DFT results

Q: What does r2SCAN+rVV10, from the optical spectrum give for LuYC2Br2 in Cm?
A: The Drude plasma energy ħω_p is 3.85 eV.